DFT results

r²SCAN run on orthorhombic Ge2 Pd7 Sn1 (space group Fmmm) finished: density of states within about 0.4 eV of the Fermi level = 0.322 states/eV per atom
r²SCAN run on orthorhombic C2 Ge6 Si7 Sn1 (space group Imm2), neutral tin antisite on the silicon site (next to 4 Ge), 32-atom cell finished: density of states within about 0.4 eV of the Fermi level = 0.176 states/eV per atom
r²SCAN run on rhombohedral Co1 Ta2 V3 (space group R-3m), neutral vanadium vacancy, 24-atom cell finished: density of states within about 0.4 eV of the Fermi level = 1.027 states/eV per atom
LDA run on orthorhombic Ag4 As3 Ba2 Sb1 (space group C222) finished: density of states within about 0.4 eV of the Fermi level = 0.303 states/eV per atom
r²SCAN run on orthorhombic Al2 Co1 Fe1 (space group Pmma) finished: density of states within about 0.4 eV of the Fermi level = 0.584 states/eV per atom, spin polarisation near the Fermi level = -59.75 %, largest spin moment on one atom = 0.828 μB
HSE06 run on cubic Al1 Nb1 Ru2 (space group Fm-3m), cadmium-for-aluminum substitution, 1 in 8 finished: density of states within about 0.4 eV of the Fermi level = 0.167 states/eV per atom
vdW-DF3-opt2 run on Cr8Ru (space group I4/mmm) finished: density of states within about 0.4 eV of the Fermi level = 1.002 states/eV per atom
TASK run on hexagonal Ag1 Au5 (space group P-6m2) finished: density of states within about 0.4 eV of the Fermi level = 0.253 states/eV per atom
GAM run on Bi4As3 (space group R-3m), neutral C interstitial, 28-atom cell finished: density of states within about 0.4 eV of the Fermi level = 0.497 states/eV per atom
PBEsol run on trigonal Ge11 Si1 Sn4 (space group P3m1), neutral germanium vacancy (site 9 of 11), 48-atom cell (remark: doubtful: a label or description may not fit the structure that was computed) finished: density of states within about 0.4 eV of the Fermi level = 0.180 states/eV per atom
vdW-DF-C09 run on orthorhombic Mo1 Si4 Ti3 (space group Cmc21), neutral boron interstitial, 32-atom cell finished: density of states within about 0.4 eV of the Fermi level = 0.565 states/eV per atom
r²SCAN run on hexagonal Cu1 Ni1 (space group P63/mmc), neutral copper vacancy, 36-atom cell finished: density of states within about 0.4 eV of the Fermi level = 1.171 states/eV per atom
GAM run on monoclinic Cu1 Ge2 Sr1 (space group P21/m) finished: density of states within about 0.4 eV of the Fermi level = 0.368 states/eV per atom
PBEsol run on tetragonal N5 Nb4 (space group I4/m), phosphorus-for-nitrogen substitution (5-fold site), 1 in 20 finished: density of states within about 0.4 eV of the Fermi level = 0.262 states/eV per atom
r2SCAN+rVV10 run on orthorhombic Co13 Ni3 (space group Amm2), neutral cobalt vacancy (site 4 of 7), 32-atom cell finished: density of states within about 0.4 eV of the Fermi level = 0.799 states/eV per atom, spin polarisation near the Fermi level = -67.25 %, net spin moment of the cell = 49.48 μB, largest spin moment on one atom = 1.960 μB
HLE17 run on cubic Ir1 Mo1 Nb1 Zr1 (space group F-43m), neutral niobium antisite on the zirconium site, 32-atom cell finished: density of states within about 0.4 eV of the Fermi level = 0.728 states/eV per atom
TPSS run on rock-salt HfC (space group Fm-3m), Pd substituting for Hf, 12.5% Pd finished: density of states within about 0.4 eV of the Fermi level = 0.159 states/eV per atom
r2SCAN+SOC run on rhombohedral Cu5 Mo1 (space group R-3c), neutral copper vacancy (next to 9 Cu and 3 Mo), 36-atom cell finished: density of states within about 0.4 eV of the Fermi level = 0.765 states/eV per atom
PBEsol run on orthorhombic Cu1 Ni3 (space group Imm2), neutral nickel vacancy (next to 4 Cu and 8 Ni), 36-atom cell finished: density of states within about 0.4 eV of the Fermi level = 1.439 states/eV per atom, spin polarisation near the Fermi level = -51.82 %, net spin moment of the cell = 12.96 μB, largest spin moment on one atom = 0.571 μB
r²SCAN run on monoclinic C7 Hf3 Ta4 (space group Cm), boron-for-carbon substitution (site 6 of 7), 1 in 21 finished: density of states within about 0.4 eV of the Fermi level = 0.238 states/eV per atom
OFR2 run on tetragonal Pt9 Sn2 Zn1 (space group P4/mmm) finished: density of states within about 0.4 eV of the Fermi level = 0.554 states/eV per atom
rev-vdW-DF2 run on triclinic Hf3 Se5 Sn2 Te5 (space group P1), neutral selenium vacancy (site 2 of 5), 30-atom cell finished: density of states within about 0.4 eV of the Fermi level = 0.253 states/eV per atom
PBEsol+D3(BJ) run on triclinic Ag4 Cu8 F1 O15 (space group P1) finished: density of states within about 0.4 eV of the Fermi level = 0.469 states/eV per atom
r²SCAN run on inverse Heusler Fe2CoSi (space group F-43m) finished: density of states within about 0.4 eV of the Fermi level = 0.514 states/eV per atom, spin polarisation near the Fermi level = -4.15 %, largest spin moment on one atom = 2.827 μB